Computed values

formula  symmetry  method  remark  net magnetic moment [μB per atom]
TiSi2C3  R3m  GGA-PBE  -  0.00
ZrTi3Be3Si3  Amm2  r²SCAN  -  0.00
double perovskite FeCoLa$_{2}$O$_{6}$  P2$_{1}$/c, No. 14  r²SCAN  -  0.49
Bi2O3  R-3c  r2SCAN+rVV10  -  0.00
Ga$_{2}$PbBaS$_{6}$  P1, No. 1  r²SCAN  -  0.00
AcCeBa$_{3}$O$_{6}$  P3m1, No. 156  r²SCAN  the magnetic order is undecided  0.09
MoScB$_{4}$  P6/mmm, No. 191  r²SCAN  -  0.00
ZrGeSi  I41/amd  r²SCAN  -  0.00
TlMn3AlO8  R3m  r2SCAN+rVV10  the magnetic order is undecided  0.69
Sn$_{2}$Au$_{2}$K  I4/mmm, No. 139  r²SCAN  -  0.00
Ta2Co3OsBe2  Pn-3m  r²SCAN  -  0.00
Al$_{2}$Ir$_{2}$Nb$_{2}$Li  P-4m2, No. 115  r²SCAN  -  0.00